Task: estimate the OFR2 result for Hf at the Cu position (Hf_Cu) in Cu2O3Sr in Cmmm (1-in-12 replacement) (remark: doubtful: it includes the strain energy of another functional's geometry).
Answer: substitution energy E_sub -6.0 eV

Task: estimate the PBEsol result for Ga13Mg3 in Amm2.
Answer: DOS within ~0.4 eV of EF 0.365 states/eV per atom

Q: What does r2SCAN give for an InTi8(001) slab in I4/mmm (5.9 Å thin film)?
A: The DOS within ~0.2 eV of EF is 1.111 states/eV per atom.

Q: What does HSE06 give for Al3As2Ga2N3 in C2?
A: The mean interatomic distance between gallium and its 2 nearest neighbouring atoms is 2.022 Å and the mean interatomic distance between aluminum and its 2 nearest neighbouring atoms is 1.922 Å.

Task: estimate the WC result for Zn at the In position (Zn_In) (6-fold site) in Bi3In3S8 in R-3m (1-in-6 replacement).
Answer: DOS within ~0.4 eV of EF 0.202 states/eV per atom

Task: estimate the PBEsol result for the (010) surface of YAu6Al in C2/m (6.5 Å film).
Answer: electron work function 4.6 eV

Q: What does HSE06 give for CaSc4Zn5 in P4/mmm (remark: doubtful: it includes the strain energy of another functional's geometry)?
A: The formation energy from the elements is -0.3 eV atom⁻¹.

Q: What does SOGGA give for an AsSc5Te5(100) slab in C2/m (6.0 Å thin film)?
A: The electron work function is 4.0 eV.

Q: What does r2SCAN give for S at the P position (S_P) (site 1 of 4) in Al8P5Sb3 in Amm2 (1-in-20 replacement)?
A: The computed largest gap near EF is 0.896 eV and the computed energy of the lowest unoccupied state relative to the highest occupied state is 0.000 eV.

Task: estimate the MS1 result for Li at the Mg position (Li_Mg) (14-fold site) in BaMg6Sn2 in P4/mmm (1-in-24 replacement) (remark: doubtful: it includes the strain energy of another functional's geometry).
Answer: substitution energy E_sub -0.2 eV

Q: What does r2SCAN+D3(BJ) give for Ge substituting for B in a sheet of AgBSe2 (1 in 8) (remark: doubtful: it includes the strain energy of another functional's geometry)?
A: The substitution energy E_sub is 0.7 eV.

Q: What does HSE06 give for Bi2InO4F in C2/m?
A: The computed direct gap Eg,dir is 3.506 eV.

Q: What does HSE06 give for the (110) surface of FeIrCo4 in Pmmm (6.2 Å film) (remark: not the ground state; doubtful: it includes the strain energy of another functional's geometry)?
A: The surface energy γ is 2.1 J/m2.

Task: estimate the HSE06 result for As substituting for N (site 4 of 4) in Ga5Al2N7 in Imm2 (14.3% As) (remark: doubtful: the k-mesh, or the interpolation on it, may be too coarse).
Answer: computed energy of the lowest unoccupied state relative to the highest occupied state 0.027 eV

Task: estimate the r2SCAN result for a neutral In monovacancy (V_In) in Al3InP4 in P-4m2 (64-atom host supercell).
Answer: mean outward NN displacement Δr around the defect -0.254 Å and maximum displacement of a host atom from its unrelaxed position 0.329 Å

Task: estimate the WC result for a lithium azide(11-20) slab in R-3m (9.7 Å thin film) (remark: doubtful: it includes the strain energy of another functional's geometry).
Answer: surface energy γ 0.2 J/m2

Q: What does r2SCAN give for Cu4Pb7Sn in P-43m?
A: The bulk elastic modulus is 57 GPa.

Task: estimate the PBEsol result for the (001) face of potassium trifluoroargentate(II) in Pnma (12.0 Å thin film).
Answer: DOS within ~0.2 eV of EF 0.235 states/eV per atom

Q: What does r2SCAN+SOC give for the (100) surface of V3Mo8 in C2/m (14.1 Å film)?
A: The electron work function is 4.3 eV.

Task: estimate the r2SCAN result for S substituting for Sb (8-fold site) in RbSb in P21/c (1 in 16).
Answer: total spin magnetic moment of the cell 1 μ_B and maximum local spin moment 0.263 μ_B

Task: estimate the MACE-MPA-0 (machine-learned potential) result for a neutral Ca vacancy in Ba3CaGa3 in P63/mmc (42-atom cell, from the pure elements).
Answer: formation energy E_f 0.3 eV

Q: What does SevenNet-0 (machine-learned potential) give for K substituting for Rb in Rb2PdI6 in Fm-3m (1 in 8)?
A: The substitution energy E_sub is 0.1 eV.

Task: estimate the HSE06 result for an Ir4Ru5(100) slab in I4/mmm (12.1 Å thin film).
Answer: DOS within ~0.2 eV of EF 0.831 states/eV per atom

Q: What does r2SCAN-L give for Al2GaPSb2 in Cm (remark: doubtful: it includes the strain energy of another functional's geometry)?
A: The formation energy from the elements is -0.4 eV atom⁻¹.